Simulation summary

- ordered Zr₀.₅Ti₀.₅Si₂(010) surface [Amm2], film thickness 3.6 Å: optB88-vdW (remark: doubtful: it includes the strain energy of another functional's geometry) specific surface energy 2.08 J/m^2
- Mo₄Ta [I4/m]: PBEsol DOS near EF (about ±0.4 eV) 0.505 states/eV per atom
- Sn2Si3CGe4 [Cm], (010) surface, 5.8 Å film: r2SCAN+D3(BJ) (remark: doubtful: it includes the strain energy of another functional's geometry) specific surface energy 0.98 J/m^2
- Na2ZnGeO4 [C2221], (110) surface, 10.9 Å film: PBEsol+D3 ionization potential 5.50 eV
- MoSe₃TaTe [P3m1]: r2SCAN+rVV10 DOS near EF (about ±0.4 eV) 0.386 states/eV per atom
- Mo₃Ti₂, (100)-oriented film, ~13 Å slab cut parallel to the {211} planes of the cubic parent structure: PBEsol DOS near EF (about ±0.2 eV) 1.159 states/eV per atom
- InSb₃SeTe₅ [Pm], two-dimensional (2D) nanosheet, layer number N = 1: optB88-vdW (remark: doubtful: it includes the strain energy of another functional's geometry) enthalpy of formation -0.10 eV atom⁻¹
- wurtzite AlAs(112̄0) surface, film thickness 10.0 Å: AM05 ionization potential 5.28 eV [measured: AlAs (F-43m): ionisation energy 6 eV]
- AlN₃Sc₂ [C2/m]: LDA (remark: doubtful: the gap is so narrow that the bands may be inverted) hole effective mass (harmonic mean over directions) 0.424 m_0
- S₈TaW₃ [Pmm2]: PBE DOS near EF (about ±0.4 eV) 0.216 states/eV per atom
- Hf₂Se₆Zr [C2/m], two-dimensional (2D) nanosheet, layer count 2: PBE+D3(BJ) computed band-gap energy 0.35 eV
- Bi₂Se₃ [Pnma]: HSE06 computed band-gap energy 1.40 eV [measured: Bi2Se3 (tetradymite, R-3m): band gap 0.27 eV (298 K)]
- Al₆AsP₂Sb₃(010) surface [Cm], film thickness 6.2 Å: PET-OMAD-S (machine-learned potential) specific surface energy 0.70 J/m^2
- BaSSe [Cc]: PBE unit-cell parameter a 9.533 angstrom, b-axis lattice constant 4.942 angstrom, unit-cell parameter c 9.315 angstrom
- ordered Zr₀.₅Ti₀.₅S₂(010) surface [P2₁/m], film thickness 3.7 Å: PBEsol (remark: doubtful: it includes the strain energy of another functional's geometry) specific surface energy 0.46 J/m^2
- Hg5Se2Te3 [Imm2]: PET-OMat-S (machine-learned potential) (remark: without LO-TO splitting) ω_max(Γ) 155 1/cm
- B2 AuLu, Zr_Lu defect, x_Zr = 6.25%: PBE unit-cell parameter a 3.531 angstrom, mean distance between the dopant and its 8 nearest neighbours 2.975 angstrom, relative change in mean atomic volume -0.619 %
- TeZr(112̄0) surface [P6̄m2], film thickness 15.2 Å: PBE DOS near EF (about ±0.2 eV) 0.501 states/eV per atom
- BiO₆Sc₃ [R3], V_Sc[0] defect (site 1 of 3), 40-atom supercell, referenced to the pure elements: PET-OMat-S+D3(BJ) (machine-learned potential) formation enthalpy 10.59 eV
- Au₃Zn [Pm3̄m]: LDA DOS near EF (about ±0.2 eV) 0.308 states/eV per atom, average vF 10.44 10⁵ m/s
- orthorhombic BCr(001) surface, film thickness 5.8 Å: rev-vdW-DF2 net spin moment 0.27 Bohr magnetons per atom
- LiZn, (111)-oriented film, t ≈ 14 Å, outermost Li atoms replaced with Mg: PBEsol computed band-gap energy 0.00 eV
- CuPd₂Rh₃ [P6̄2m]: PBE net spin moment 0.34 Bohr magnetons per atom
- MoTe₄V [P6̄m2], Sb_Te defect (next to 3 Mo), x_Sb = 25%: LDA DOS near EF (about ±0.4 eV) 0.799 states/eV per atom, spin polarisation near the Fermi level -6.10 %, net magnetic moment of the simulation cell (spin only) 0.523 μ_B, maximum site-projected spin moment 0.504 μ_B